Computed values

In4YGaAl6N12 (P1) was studied in PET-MAD-S 1.6+D3(BJ) (machine-learned potential), where its E$_f$ equals -1.03 eV per atom. The (001) surface of MgGeO3 (C2/m) (11.9 Å film) was studied in HSE06@PBE, where its EA equals 4.29 eV. A neutral sodium vacancy defect (Vac$_{Na}$) in Ag$_2$Na (Fd$\bar{3}$m) (calculated in a cell of 24 atoms) was studied in PBE, where its mean radial displacement of the defect's first coordination shell (positive outward) equals -0.022 Å and its displacement d$_{max}$ of the most displaced host atom equals 0.171 Å. Within PBE, ordered WGe$_{0.5}$Si$_{1.5}$(110) (P4mm) (9.2 Å thin film) is found to have a specific surface energy of 2.04 J m⁻². Lu$_4$S$_5$O (C2) was studied in r²SCAN, where its ρ$_{calc}$ equals 6.721 g/cc, its nearest-neighbor distance averaged over all atoms equals 2.456 Å, its unit cell dimension a equals 11.42 Å, its lattice parameter b equals 6.462 Å, its lattice constant c equals 6.793 Å and its β (conventional cell) equals 120.3 °. VZr$_3$O$_8$ (Immm) was studied in PBE (remark: doubtful), where its DOS within ~0.4 eV of E$_F$ equals 0.286 states/eV per atom and its spin polarisation near the Fermi level equals 99.52 %. Within PBEsol, a neutral silicon vacancy defect (Vac$_{Si}$) (site 4 of 7) in Si$_7$C$_3$Ge$_4$ (R3m) (calculated in a cell of 42 atoms) is found to have a DOS within ~0.4 eV of E$_F$ of 0.170 states/eV per atom. Within MACE-MPA-0 (machine-learned potential), a neutral platinum interstitial (Pt$_{i}$) in fluorite-type Al$_2$Pt (in the aluminum-rich limit, using a cell of 48 atoms) is found to have an E$_{form}$ of 1.24 eV. Within r²SCAN, GaThSi(100) (I$\bar{4}$m2) (4.2 Å thin film) is found to have a specific surface energy of 1.26 J m⁻². PtRhO$_4$(010) (Cmmm) (9.6 Å thin film) was studied in PBEsol, where its specific surface energy equals 1.09 J m⁻². GaAlIn2O6 (#8) was studied in PBE, where its Ga–neighbour distance averaged over the 4 closest atoms equals 1.913 Å and its Al–neighbour distance averaged over the 4 closest atoms equals 1.936 Å. Within r²SCAN+D3(BJ), a neutral antimony vacancy defect (Vac$_{Sb}$) (site 3 of 3) in BiSb$_3$SeTe$_5$ (Cm) (calculated in a cell of 30 atoms) is found to have a mean radial displacement of the defect's first coordination shell (positive outward) of -0.015 Å and a displacement d$_{max}$ of the most displaced host atom of 0.347 Å. fcc Co(110) (5.0 Å thin film) was studied in PBE, where its DOS within ~0.2 eV of E$_F$ equals 1.230 states/eV per atom, its spin polarisation near the Fermi level equals -72.40 % and its maximum atom-resolved spin moment equals 1.838 μ_B. Pt$_7$PdSe$_8$ (Pm) was studied in PET-OMat-S (machine-learned potential), where its E$_f$ equals -0.30 eV per atom. Within PET-OMat-S (machine-learned potential), NbTi$_2$N$_3$(010) (Immm) (6.5 Å thin film) is found to have a specific surface energy of 0.94 J m⁻². Substitutional tantalum on the hafnium site (Ta$_{Hf}$) (site 1 of 2) in MoHf$_2$SiC$_4$ (P3m1) (1/8 substitution) was studied in PBEsol, where its DOS within ~0.4 eV of E$_F$ equals 0.533 states/eV per atom.